Calculations on an antiparallel bilayer of HfSe2 on GaSe midway between AbbA BaC and AbbA CbA stacking (bottom-up stacking notation, uppercase anions, strained into a commensurate 1×1 cell) with HSE06-D3(BJ) on r2SCAN+rVV10 geometries (remark: not checked against measurements) yield a potential step ΔV (upper minus lower vacuum) of -20.1 mV. With r2SCAN-D4//ωB97X-D3(BJ), we obtain for the gas-phase dissociative ionization e⁻ + tmeda → (CH3)2NCHCH2N(CH3)2⁺ + H + 2 e⁻ (parent molecule: tetramethylethylenediamine) a thermodynamic threshold (T = 0 K) of 8.81 eV.